Computed values

crystal & space group & system & theory & remark & result \\
\hline
BaCd2SbBi & P3m1 & - & revPBE & doubtful: it includes the strain energy of another functional's geometry & ΔE$_f$ -0.51 eV per atom \\
MgCdS$_2$ & P3m1 & substitutional P impurity at the S site (next to 3 Cd and 1 Mg), 1 out of 18 & r2SCAN & - & cell parameter a 4.082 angstrom; unit-cell parameter c 6.678 angstrom; average distance from the impurity site to the 4 nearest atoms 2.517 angstrom; ΔV$_{atom}$/V$_{atom}$ 0.212 % \\
GeSi$_7$ & C2/m & neutral vacant Si site (site 2 of 5), 32-atom host supercell & PBE & - & avg. 1NN radial relaxation around the defect (+ outward, − inward) -0.279 angstrom; largest displacement magnitude among host-lattice atoms 0.426 angstrom \\
Cd2STe & Pmn21 & - & Stillinger-Weber (force field) & - & compression modulus 50 GPa \\